## atomic oxygen adsorbed on the silicon-terminated (111) surface of C54-phase TiSi$_2$ precovered with 13.2 silicon atoms per square nanometer, simulation cell of 1.36 nm² in the surface plane
RPBE//rev-vdW-DF2 results
remark: the same calculation in rev-vdW-DF2 missed its lab check on clean surfaces; the search may have missed a lower arrangement of the layer
E$_{form}$ using H$_2$O gas and H$_2$ gas as references: -0.49 eV
shift in adsorption energy vs. the clean surface (positive if weaker): 0.25 eV

## 3C-SiC (F-43m), Er on C's site
G0W0@r2SCAN + r2SCAN relaxation energies results
remark: a lower state may be missing; a charge may not be stable; a doubtful quasiparticle; not converged with the cell's size; not checked against measurements; 4f levels left out
trap level E$_t$ − E$_v$ (+2/+1): 1.90 eV

## Hg(NH$_3$)$_6$²⁺ (aq), octahedral, spin multiplicity 1
ωB97M-V/SMD//B3LYP-D4 with no outer waters results
E$_{HOMO}$: -9.411 eV
E$_{LUMO}$ (possibly a diffuse state): 0.461 eV
ΔE$_{solv}$ (continuum model): -729.2 kJ mol⁻¹
molecular dipole moment referenced to the center of mass: 0.01 D

## clean Mo(110), reaction Mo(NMe2)4 → Mo(NMe2)3* + NMe2* (Mo(NMe2)4 = tetrakis(dimethylamido)molybdenum) at a full inhibitor layer of (dimethylamino)trimethylsilane (bound by SiMe3(NMe2) → SiC5H14N* + ½ H2; 2.0 per nm²), cell footprint 1.54 nm², gas pressure set to 10 Pa
transition-state theory on rev-vdW-DF2//r2SCAN+rVV10 results
remark: not checked against measurements; a structure isn't fully relaxed; from a constrained structure, not a true saddle; the inhibitors move aside, over an unknown barrier; the top may be a constrained point on the way into the layer; with estimated vibrations
log10 of the forward rate constant from the adsorbed state (s⁻¹) at 250 °C: -22.3

## amorphous In-Ga-Zn oxide (In:Ga:Zn = 5:1:6), In atom (bonded to 5 O; 3.52 Å from the defect) at interstitial H (charge +1; as a hydroxyl; nearest metals Zn at 2.2 Å, Zn at 2.5 Å, In at 2.6 Å, In at 2.7 Å and Ga at 2.9 Å)
r2SCAN meta-GGA results
remark: such values missed their lab check, which had only other elements; a learned potential made the glass
¹¹⁵In NMR quadrupolar coupling parameter C_Q: 196 MHz
η (EFG): 0.56

## zinc blende AlN with Be on 16.7% of the cation sites and Hf on 16.7% of the cation sites, stress-free, one quasi-random Al32Be8Hf8N48 cell
HSE06 on r2SCAN+rVV10 geometries results
remark: not checked against measurements; sensitive to the k-mesh or electronic state
relative energy with respect to the wurtzite phase: 65.9 meV per formula unit

## amorphous In-Ga-Zn oxide (In:Ga:Zn = 2:1:1), O atom (of a hydroxyl; neighbours Ga at 1.93 Å (which has 4 O), Zn at 2.01 Å (5 O), In at 2.30 Å (6 O); H at 0.974 Å; 0.97 Å from the defect) at interstitial H (charge -1; as a hydroxyl; nearest metals Ga at 2.3 Å, Zn at 2.5 Å, In at 2.7 Å, In at 2.8 Å and Zn at 2.8 Å)
HSE06 on r2SCAN geometries results
remark: such values missed their lab check; a learned potential made the glass; it may ionize in a larger cell; metals trap two of the electrons, and in HSE06 such forms are almost never as stable as charge +1; includes a lasting rearrangement of the glass
¹⁷O quadrupolar coupling constant C_Q: -6.10 MHz
η (EFG): 0.57

## H-terminated Ge(111), reaction SnH4(g) + H* → SnH3* + H2(g) (exchange with a surface group; the two bonds swap partners) at a surface Ge atom, 1.25 nm² slab cell
r2SCAN+rVV10 results
remark: not checked against measurements
activation barrier from the adsorbed state: 1.61 eV
transition state energy with respect to the isolated reactants: 1.46 eV
overall activation energy, largest rise from any state to a later one, with desorption included: 1.61 eV

## clean Si$_{0.5}$Ge$_{0.5}$(001)-(2×1) strained to Si (−2.0%), reaction GeH4(g) → GeH3* + H* (dissociative adsorption) at the two atoms of one dimer (bare Ge and bare Ge), 2.36 nm² slab cell
HSE06-D3(BJ)//r2SCAN+rVV10 results
remark: r2SCAN+rVV10 missed its lab check on barriers; one random arrangement of the alloy
activation barrier from the adsorbed state: 0.71 eV
transition state energy with respect to the isolated reactants: 0.26 eV
reverse reaction barrier: 2.00 eV
overall barrier height, largest energy difference between any state and a later, higher one: 0.71 eV

## underdense amorphous InGaZnO$_4$ of density 5.24 g/cm³, H atom (neighbours Zn at 1.55 Å (which has 2 O); nearest O at 2.74 and 2.77 Å) at an O vacancy holding one H (charge 0; as H on metal; the missing O was bonded to 1 In, 1 Ga and 1 Zn; nearest metals Zn at 2.1 Å, Ga at 2.2 Å, In at 2.3 Å, Zn at 2.8 Å and In at 3.0 Å)
LAK on r2SCAN geometries results
remark: a learned potential made the glass; this form is never the stable one in HSE06
atomic s spin population ρ$_s$ in the PAW sphere: 0.017 electrons

## bare Cu(111), reaction C4H10O3P* + H2 → BuPO3H2 + H* at a full inhibitor layer of butylphosphonic acid (bound by BuPO3H2 → PC4H10O3* + ½ H2; 5.4 per nm²), 1.48 nm² cell, gas at 10 Pa
transition-state theory on r2SCAN+rVV10 results
remark: this method missed its lab check on layers' densities and losses
Arrhenius desorption energy E$_{des}$ of the gaseous product, T = 250 °C: 1.87 eV
log10 of the pre-exponential factor for product desorption in s⁻¹ at 250 °C: 21.3
log10 of the desorption rate constant of the gaseous product in s⁻¹ at 250 °C: 3.2

## non-crystalline In–Ga–Zn oxide with [In]:[Ga]:[Zn] = 1:1:4, O atom (bonded to 2 Ga and 1 Zn at 1.86 to 2.06 Å), melt-quench model no. 3, without defects
HSE06 on r2SCAN geometries results
remark: such values missed their lab check; a learned potential made the glass
¹⁷O quadrupolar coupling constant C_Q: 4.32 MHz